First-principles data

[ωB97M-V//ωB97X-D3(BJ)] gas-phase dissociative ionization e⁻ + TaMeCl → TaCl⁺ + CH3 + 2 e⁻ (remark: not checked against measurements; a ground state's spin is unsure): reaction threshold energy from thermochemistry at 0 K = 10.49 eV
[B2GP-PLYP-D3(BJ)//ωB97X-D3(BJ)] I⁺ fragment ion production via e⁻ + NiHI → NiH + I⁺ + 2e⁻ in the gas phase (remark: not checked against measurements; includes a large, rough spin-orbit shift; spin-contaminated): reaction threshold energy from thermochemistry at 0 K = 12.85 eV
[ωB97M-V//ωB97X-D3(BJ)] gas-phase dissociative electron attachment e⁻ + GeCl3(acac) → GeCl2(acac) + Cl⁻, acac: acetylacetonato (remark: not checked against measurements): reaction threshold energy from thermochemistry at 0 K = -0.15 eV
[PBE0-D3(BJ)//ωB97X-D3(BJ)] gas-phase ion-pair formation e⁻ + Au(CNMe) → Au⁺ + CNMe⁻ (as loosely held pieces) + e⁻, CNMe: methyl isocyanide (remark: not checked against measurements): reaction threshold energy from thermochemistry at 0 K = 10.65 eV
[r2SCAN-D4//ωB97X-D3(BJ)] the gas-phase dissociative ionization e⁻ + InH2(OSiMe3) → InH2⁺ + OSiMe3 + 2 e⁻ (remark: not checked against measurements): reaction threshold energy from thermochemistry at 0 K = 10.71 eV
[CCSD(T)//ωB97X-D3(BJ)] the gas-phase dissociative electron attachment e⁻ + CF3C≡CH → CF3CC + H⁻, parent molecule: 3,3,3-trifluoropropyne (remark: not checked against measurements): reaction threshold energy from thermochemistry at 0 K = 5.04 eV
[B2GP-PLYP-D3(BJ)//ωB97X-D3(BJ)] gas-phase dissociative electron attachment e⁻ + MgMe(OH) → MgMe⁻ + OH (remark: not checked against measurements): reaction threshold energy from thermochemistry at 0 K = 3.93 eV
[B2GP-PLYP-D3(BJ)//ωB97X-D3(BJ)] gas-phase PH₃⁺ formation via e⁻ + TaCl₅(PH₃) → TaCl₅ + PH₃⁺ + 2e⁻ (remark: not checked against measurements): reaction threshold energy from thermochemistry at 0 K = 10.45 eV
[ωB97M-V//ωB97X-D3(BJ)] the gas-phase dissociative electron attachment e⁻ + C2F5Br → C2F5⁻ + Br, parent molecule: bromopentafluoroethane (remark: not checked against measurements): reaction threshold energy from thermochemistry at 0 K = 0.95 eV
[B2GP-PLYP-D3(BJ)//ωB97X-D3(BJ)] gas-phase ion-pair formation e⁻ + MoCpH(CO)3 → MoCp(CO)3⁺ + H⁻ + e⁻ (remark: not checked against measurements): reaction threshold energy from thermochemistry at 0 K = 9.65 eV
[PBE0-D3(BJ)//ωB97X-D3(BJ)] the gas-phase dissociative electron attachment e⁻ + CFCl → CCl⁻ + F (remark: not checked against measurements): reaction threshold energy from thermochemistry at 0 K = 3.62 eV
[r2SCAN-D4//ωB97X-D3(BJ)] dissociative ionization of gas-phase MoClBr₂ by electron impact to give MoClBr⁺ + Br + 2e⁻ (remark: not checked against measurements): reaction threshold energy from thermochemistry at 0 K = 11.85 eV
[B2GP-PLYP-D3(BJ)//ωB97X-D3(BJ)] gas-phase ion-pair formation e⁻ + Pt(acac)2 → Pt(acac)⁺ + acac⁻ + e⁻, acac: acetylacetonato (remark: not checked against measurements): reaction threshold energy from thermochemistry at 0 K = 9.21 eV
[r2SCAN-D4//ωB97X-D3(BJ)] gas-phase dissociative electron attachment e⁻ + YEtCl2 → YCl2 + C2H5⁻ (remark: not checked against measurements): reaction threshold energy from thermochemistry at 0 K = 3.07 eV
[r2SCAN-D4//ωB97X-D3(BJ)] gas-phase dissociative electron attachment e⁻ + SiH2(OEt) → SiH2 + OEt⁻ (remark: not checked against measurements): reaction threshold energy from thermochemistry at 0 K = 2.33 eV
[CCSD(T)//ωB97X-D3(BJ)] dissociative electron capture by TaCl(NH₂) in the gas phase giving TaCl + NH₂⁻ (remark: not checked against measurements; a ground state's spin is unsure): reaction threshold energy from thermochemistry at 0 K = 3.84 eV
[PBE0-D3(BJ)//ωB97X-D3(BJ)] gas-phase dissociative ionization e⁻ + TiMeCl3 → TiCl3 + CH3⁺ + 2 e⁻ (remark: not checked against measurements): reaction threshold energy from thermochemistry at 0 K = 12.16 eV
[CCSD(T)//ωB97X-D3(BJ)] the gas-phase dissociative ionization e⁻ + YCl3(NH3) → YCl2(NH3)⁺ + Cl + 2 e⁻ (remark: not checked against measurements): reaction threshold energy from thermochemistry at 0 K = 11.31 eV
[PBE0-D3(BJ)//ωB97X-D3(BJ)] the gas-phase dissociative ionization e⁻ + SiEt(NMe2)3 → Si(NMe2)3⁺ + C2H5 + 2 e⁻ (remark: not checked against measurements): reaction threshold energy from thermochemistry at 0 K = 8.53 eV
[ωB97M-V//ωB97X-D3(BJ)] H⁺ fragment ion production via e⁻ + WH₂F₃ → WHF₃ + H⁺ + 2e⁻ in the gas phase (remark: not checked against measurements): reaction threshold energy from thermochemistry at 0 K = 15.56 eV
[PBE0-D3(BJ)//ωB97X-D3(BJ)] gas-phase dissociative ionization e⁻ + Ru(EtCp)(CO) → Ru(EtCp) + CO⁺ + 2 e⁻ (remark: not checked against measurements): reaction threshold energy from thermochemistry at 0 K = 16.54 eV
[PBE0-D3(BJ)//ωB97X-D3(BJ)] Br atom elimination from WBr₅ upon gas-phase electron capture to leave the WBr₄⁻ anion (remark: not checked against measurements): reaction threshold energy from thermochemistry at 0 K = -0.18 eV
[CCSD(T)//ωB97X-D3(BJ)] dissociative electron attachment to gas-phase Si(CF₃)Cl yielding Cl⁻ and Si(CF₃) (remark: not checked against measurements): reaction threshold energy from thermochemistry at 0 K = 0.92 eV
[PBE0-D3(BJ)//ωB97X-D3(BJ)] the gas-phase dissociative electron attachment e⁻ + TaOI → TaO + I⁻ (remark: not checked against measurements; a ground state's spin is unsure): reaction threshold energy from thermochemistry at 0 K = 0.19 eV
[ωB97M-V//ωB97X-D3(BJ)] gas-phase dissociative ionization e⁻ + Hf(MeCp)Me(OMe) → Hf(MeCp)Me⁺ + OCH3 + 2 e⁻ (remark: not checked against measurements): reaction threshold energy from thermochemistry at 0 K = 11.13 eV
[r2SCAN-D4//ωB97X-D3(BJ)] gas-phase dissociative ionization e⁻ + Sc(MeCp)3 → Sc(MeCp)2⁺ + MeCp + 2 e⁻ (remark: not checked against measurements): reaction threshold energy from thermochemistry at 0 K = 7.86 eV
[PBE0-D3(BJ)//ωB97X-D3(BJ)] gas-phase OH⁺ formation via e⁻ + HfCl₂(OH) → HfCl₂ + OH⁺ + 2e⁻ (remark: not checked against measurements): reaction threshold energy from thermochemistry at 0 K = 18.61 eV
[B2GP-PLYP-D3(BJ)//ωB97X-D3(BJ)] gas-phase dissociative electron attachment e⁻ + TaMe → Ta + CH3⁻ (remark: not checked against measurements; an atom's spin-orbit lowering may be too small): reaction threshold energy from thermochemistry at 0 K = 2.52 eV
[B2GP-PLYP-D3(BJ)//ωB97X-D3(BJ)] gas-phase OH⁺ formation via e⁻ + ZrF₂(OH)₂ → ZrF₂(OH) + OH⁺ + 2e⁻ (remark: not checked against measurements): reaction threshold energy from thermochemistry at 0 K = 18.44 eV
[CCSD(T)//ωB97X-D3(BJ)] gas-phase ion-pair dissociation e⁻ + BaF₂ → BaF⁺ + F⁻ + e⁻ (remark: not checked against measurements): reaction threshold energy from thermochemistry at 0 K = 7.43 eV
[r2SCAN-D4//ωB97X-D3(BJ)] H atom elimination from CHI₃ upon gas-phase electron capture to leave the CI₃⁻ anion (remark: not checked against measurements): reaction threshold energy from thermochemistry at 0 K = 1.22 eV
[ωB97M-V//ωB97X-D3(BJ)] gas-phase dissociative ionization e⁻ + SnMe2(vinyl) → SnMe(vinyl)⁺ + CH3 + 2 e⁻ (remark: not checked against measurements): reaction threshold energy from thermochemistry at 0 K = 9.29 eV